r²SCAN with HSE06 band edges gives a nitrogen-on-phosphorus substitution (NP) in monoclinic SrP2 [#14] (4e (0.29, 0.63, 0.93), under optimal growth conditions for forming this defect) a ΔHf (EF = E_VBM + Eg/2) of 1.56 eV. r²SCAN+rVV10 gives monoclinic PtGeTe4 [#12] a layer thickness between outermost atomic planes of 3.20 Å, an interlayer d-spacing of the bulk of 5.57 Å and a shortest distance between atoms in adjacent layers of 3.32 Å. DFT-r2SCAN gives Ag2CdGeS4 [Pmn21] an E_hull of 0.0 meV atom⁻¹, an energy of cohesion of 3.26 eV/atom and a mass density of 4.78 g/cc. Measurements on it find a density of 4.8334 g/cm³ (orthorhombic, Pmn2_1, X-ray density). r²SCAN+rVV10 with HSE06 band edges gives Tb on Na's site in NaSmSe2 [R-3m] (in the growth that favours it most) (remark: further charges may be stable) a ΔHf (EF = E_VBM + Eg/2) of -1.44 eV. DFT-HSE06 gives a random substitutional alloy of Lu0.875Gd0.125TaO4 [#13] a calculated band-gap energy of 5.77 eV. DFT-r2SCAN predicts that monoclinic Ag3AlF6 [#12] has an atomic volume of 12.9 Å3/atom. DFT-HSE06 predicts that calcium diffusing interstitially in trigonal La2O3 [#164] (hexagonal, charge state +2) has a ΔEm for migration in the (0 0 1) plane of 1.32 eV. DFT-r2SCAN gives the orthorhombic La3Ni4Ge4 (100) surface [#71] (La3Ni4Ge4 termination above La3Ni4Ge4) an E_surf of 1.35 J m⁻².